Calculated properties

Task: estimate the MACE-MPA-0 (machine-learned potential) result for Si4Ge3C (P-43m).
Answer: ΔH_f 0.21 eV per atom

Q: What does MACE-MPA-0 (machine-learned potential) give for ordered In₀.₅Al₀.₅B₂N₃ (Cm, No. 8)?
A: The ΔH_f is -0.60 eV per atom.

Task: estimate the GGA-PBE result for Pb₃Cd₂SeTe₄ (R3̄m, No. 166) (remark: doubtful: it includes the strain energy of another functional's geometry).
Answer: ΔH_f -0.39 eV per atom

Q: What does MACE-MPA-0 (machine-learned potential) give for SrMgAlTaO₆ (F4̄3m, No. 216)?
A: The ΔH_f is -2.93 eV per atom.